Computed values

crystal & method & adatom–Al bond length (shortest) at the most stable site [Å] & height above the topmost atom of the clean surface at the most stable adsorption site [Å] & adatom spin moment magnitude (Hirshfeld) at the preferred adsorption site [μ_B] \\
\hline
one adsorbed Bi atom on an Al(100) substrate & r²SCAN+rVV10 & 2.87 & 1.95 & 0.00 \\